Computed values

| crystal | space group | method | mixing energy relative to Cd$_3$ZnS$_2$Se$_2$ and Hg$_3$ZnS$_2$Se$_2$ in the Pmm2 structure [meV atom⁻¹] |
|---|---|---|---|
| CdHg2ZnS2Se2 | Pmm2 | PBEsol | 1.592 |